compound	space group	system	theory	remark	result	observed
Se1 Te1 Zn2	P-4m2, No. 115	-	DFT-PBEsol	-	calculated widest band gap in the vicinity of the Fermi level 0.911 eV; calculated E_LUMO − E_HOMO 0.911 eV	ZnSe0.5Te0.5 (alloy, F-43m): band gap 2.3 eV
Ge1 Si2	P2_1/m, No. 11	neutral Si-on-Ge antisite defect (Si_{Ge}) (next to 4 Si), 48-atom cell	DFT-HSE06	-	calculated widest band gap in the vicinity of the Fermi level 1.012 eV; calculated E_LUMO − E_HOMO 1.012 eV	-
Cu2 La1 Lu1 O2 Se2	P4mm, No. 99	neutral vacant O site (Va_{O}), 32-atom cell	DFT-r2SCAN	-	calculated widest band gap in the vicinity of the Fermi level 0.600 eV; calculated E_LUMO − E_HOMO 0.600 eV	-
Cd3 Pb1 S4	Pm, No. 6	neutral vacant Cd site (Va_{Cd}) (site 1 of 3), 32-atom cell	DFT-HSE06	-	calculated widest band gap in the vicinity of the Fermi level 0.757 eV; calculated E_LUMO − E_HOMO 0.755 eV; M_tot per cell 2 μB; maximum spin magnetic moment on a single atom 0.606 μB	-
Au1 K1 P1 Rb1	Amm2, No. 38	-	PBE0	-	calculated widest band gap in the vicinity of the Fermi level 2.228 eV; calculated E_LUMO − E_HOMO 2.228 eV	-
Ge3 Hf1 N8 Si2	R3m, No. 160	neutral vacant N site (Va_{N}) (next to 3 Ge and 1 Si), 28-atom cell	DFT (LDA)	-	calculated widest band gap in the vicinity of the Fermi level 0.427 eV; calculated E_LUMO − E_HOMO 0.000 eV	-
Al2 Ga1 In1 P4	Pmm2, No. 25	Ru on the Ga site (Ru_{Ga}), 1 in 4	DFT-HSE06	doubtful	calculated widest band gap in the vicinity of the Fermi level 0.660 eV	-
Hg4 Mg1 Se5	F222, No. 22	S on the Se site (S_{Se}) (site 1 of 3), 1 in 15	r2SCANh	-	calculated widest band gap in the vicinity of the Fermi level 0.379 eV; calculated E_LUMO − E_HOMO 0.379 eV	-
As1 In5 P3 Sb1	Cm, No. 8	neutral vacant In site (Va_{In}) (next to 2 As, 1 P and 1 Sb), 30-atom cell	DFT-HSE06	-	calculated widest band gap in the vicinity of the Fermi level 0.319 eV; calculated E_LUMO − E_HOMO 0.319 eV; M_tot per cell 1 μB; maximum spin magnetic moment on a single atom 0.177 μB	-
VP2O7	P1	Cl substituting for O (site 2 of 4), 1 in 28	DFT-HSE06	-	calculated widest band gap in the vicinity of the Fermi level 2.615 eV; calculated E_LUMO − E_HOMO 2.615 eV; M_tot per cell 5 μB; maximum spin magnetic moment on a single atom 1.518 μB	-
Cu1 Ga1 O6 Ti2	R3, No. 146	Mn on the Cu site (Mn_{Cu}), 1 in 4	HSEsol	-	calculated widest band gap in the vicinity of the Fermi level 1.708 eV; calculated E_LUMO − E_HOMO 0.000 eV; M_tot per cell 4 μB; maximum spin magnetic moment on a single atom 4.521 μB	-
scheelite-type SrMoO4	-	H on the O site (H_{O}), 2.5% H	HISS	doubtful	calculated widest band gap in the vicinity of the Fermi level 3.145 eV	-
Al1 N8 Sc7	Pmmm, No. 47	neutral vacant Sc site (Va_{Sc}) (site 2 of 4), 32-atom cell	DD-PBE0	-	calculated widest band gap in the vicinity of the Fermi level 0.444 eV; calculated E_LUMO − E_HOMO 0.000 eV	-
Ga5AlP5Sb	Pmm2	neutral Ga-on-P antisite (site 2 of 5), 24-atom cell	DFT-r2SCAN	doubtful	calculated widest band gap in the vicinity of the Fermi level 0.783 eV	-
P1 Se4 Y1	P-1, No. 2	Cl on the Se site (Cl_{Se}) (site 1 of 4), 1 in 16	r2SCAN+D3(BJ)	-	calculated widest band gap in the vicinity of the Fermi level 0.727 eV; calculated E_LUMO − E_HOMO 0.727 eV	-
GdTaO4	P2/c	-	PBE0	-	calculated widest band gap in the vicinity of the Fermi level 6.488 eV; calculated E_LUMO − E_HOMO 6.488 eV; maximum spin magnetic moment on a single atom 6.940 μB	-